- bare Mo(110) versus β-Si3N4(0001) with 6.0 OH and 6.0 NH per nm², initial uptake of dicarbonyl(methylcyclopentadienyl)(nitrosyl)molybdenum with no inhibitor, precursor at 10 Pa: transition-state theory on optB88-vdW//r²SCAN+rVV10 (no better than guessing on published processes) (remark: r2SCAN+rVV10 missed its lab check on sticking probabilities; first steps on ideal surfaces, not a film's selectivity; the slab has a lower form; this approach missed its lab check on selectivity; uptake on Mo(110) may be too high; uptake on hydroxylated Si3N4 may be too high) decimal log of the ratio of uptake rates on Mo(110) and on OH-terminated Si3N4 at 150 °C 12.9, decimal log of the ratio of uptake rates on Mo(110) and on OH-terminated Si3N4 at 250 °C 11.5, decimal log of the ratio of uptake rates on Mo(110) and on OH-terminated Si3N4 at 350 °C 10.6
- the reaction CH3C(O)CHCHCHCH* + O* → CH3C(O)CHCCHCH* + OH* on Ir(111): harmonic transition-state theory on rev-vdW-DF2 (remark: this method missed its lab check on barriers) log10 k_fwd (s⁻¹ per site, unit coverages) at 200 °C -0.6, log10 k_fwd (s⁻¹ per site, unit coverages) at 300 °C 1.9, log10 k_fwd (s⁻¹ per site, unit coverages) at 400 °C 3.6, base-10 logarithm of the per-site reverse rate constant in s⁻¹ at 300 °C and unit coverages 1.2